First-principles data

[HSE06@PBE] wurtzite GaN (P63mc): calculated band gap = 3.20 eV; vs lab value: band gap 3.44 eV (wurtzite, 300 K)
[HSE06@PBE] wurtzite ZnS, -2% equibiaxial strain in (0001): calculated band gap = 3.48 eV; vs lab value: unstrained ZnS (2H, P63mc): band gap 3.91 eV (2 K, gap at Gamma)
[HSE06@PBE] K4HgP2 (R-3m): calculated band gap = 1.65 eV
[GGA-PBEsol] TaHfC2 (P4/nmm, tetragonal), fixed HfZrC2 cell: calculated band gap = 0.00 eV